DFT-r2SCAN predicts that Li<sub>6</sub>In<sub>3</sub>Sn (P2<sub>1</sub>/m) has a shear modulus of 23 GPa and a Young's modulus of elasticity of 56 GPa.
r2SCAN+U gives pyrochlore Y<sub>2</sub>Mn<sub>2</sub>O<sub>7</sub> a mass density of 5.45 g/cm^3 and a decomposition energy (negative if stable) of -53 meV per atom.
r2SCAN+rVV10 predicts that Er<sub>2</sub>FeGe<sub>4</sub> (Amm2) has a mass density of 8.57 g/cm^3, a decomposition energy (negative if stable) of 33 meV per atom and a density of states at the Fermi energy of 0.39 per eV per atom.
isotropic Eliashberg theory in r2SCAN predicts that La4P2Cl3 (P-3m1) has a superconducting critical temperature T<sub>c</sub> from the isotropic Eliashberg equations of 0.9 K.
DFT-r2SCAN predicts that defect chalcopyrite manganese selenogallate has a piezoelectric charge coefficient d<sub>33</sub> along the direction of its maximum of 1.3 pC/N, a maximum longitudinal piezoelectric constant e<sub>33</sub> of 0.07 C/m², a max. clamped-film piezoelectric constant e31,f of 0.11 C/m², a hydrostatic charge constant (d<sub>h</sub>) of 0.0 pC/N and a largest shear component of the piezoelectric tensor d<sub>ij</sub> of 4.3 pC/N.
Boltzmann equation in r2SCAN+rVV10, with Hg's mass set to 112.4 predicts that Hg2ZnTe3 (Cc) (temperature: 300, mass of: Hg, mass: 112.4) has a κ<sub>l</sub>,avg (300 K, BTE, r2SCAN, mass of one element modified) of 0.86 W m⁻¹ K⁻¹, a lattice thermal conductivity along the most conductive direction at 300 K (BTE, r2SCAN, atomic mass of one element changed) of 0.98 W m⁻¹ K⁻¹, a minimum over directions of the lattice thermal conductivity κ<sub>l</sub> at 300 K from r2SCAN Boltzmann transport with mass substitution on one element of 0.75 W m⁻¹ K⁻¹, a ratio of κ<sub>ph</sub> along the most conductive direction to that along the least conductive at 300 K with one element assigned a different mass (Boltzmann transport, r²SCAN meta-GGA) of 1.30, a mean phonon thermal conductivity of the isotopically pure crystal at 300 K from the Boltzmann transport equation in r2SCAN, with the mass of one element altered of 0.87 W m⁻¹ K⁻¹ and a mean relative phonon linewidth at 300 K (BTE, r2SCAN, one element's mass changed) of 6.25 %.
r2SCAN, for the best-conducting or the mean polarisation gives Bi<sub>4</sub>Ir<sub>6</sub>O<sub>19</sub> (I23) (remark: above a zero of ε1 at 0.11 eV that is too damped to count) a lowest plasmon energy for the electric field along the most conductive direction or averaged over directions of 10.07 eV.
ensemble Monte Carlo (on r2SCAN's valleys corrected by HSE06) predicts that ordered ZnSnAs<sub>1.5</sub>P<sub>0.5</sub> (C2) has a percentage fall in electron velocity from its maximum on doubling the field of 33 %, an electron v<sub>d</sub>,max of 2.27 10⁷ cm/s, an E-field to attain 90% of max. electron velocity of 2.4 kV/cm, a MC-simulated electron mobility μ<sub>n</sub> along the applied field of 13000 cm²/Vs, a field E<sub>peak</sub> of maximum electron drift velocity of 3.3 kV/cm and an average electron energy at 100 kV/cm of 0.729 eV.
DFT-r2SCAN predicts that Sr<sub>3</sub>Sn<sub>2</sub>O<sub>7</sub> (Cmc2<sub>1</sub>) (temperature: 300) has a c-axis phonon thermal conductivity κ<sub>ph</sub> at T = 300 K (Boltzmann transport equation, r²SCAN meta-GGA) of 2.88 W m⁻¹ K⁻¹.
DFT-HSE06 gives ScSbSe<sub>3</sub> (R3m) a theoretical smallest direct band-gap energy E<sub>g</sub>,dir of 1.24 eV.
DFT-r2SCAN gives Zr<sub>3</sub>Ru (Cmcm) a cell volume per atom of 21.0 Å^3/atom.
DFT-r2SCAN gives the (0001) surface of Li2Cd5O5 (P3m1) a surface energy per unit area of 0.64 J/m².
DFT-r2SCAN predicts that the (100) surface of Ba2P2Se6 (P21/c) has an ionization potential (IP) of 5.49 eV.
r2SCAN+rVV10 predicts that ordered In<sub>0.75</sub>Ga<sub>0.25</sub>P (P-43m) has a mass density of 4.65 g/cm^3, a decomposition energy (negative if stable) of 18 meV per atom and an energy of cohesion of 3.52 eV/atom.
phonons alone in r2SCAN, at 300 K predicts that Zr3SiC (Cmcm) has an electron MFP at 300 K (r²SCAN, incl. SOC correction if any) of 4.9 nm and an intrinsic (phonon-limited) resistivity ρ<sub>e</sub>-ph at T = 300 K (r²SCAN plus SOC correction, if any) of 31.81 μΩ-cm.
DFT-r2SCAN gives Fe<sub>5</sub>Ir<sub>4</sub> (I4/mmm) a shear modulus of 96 GPa and a Young's modulus of elasticity of 252 GPa.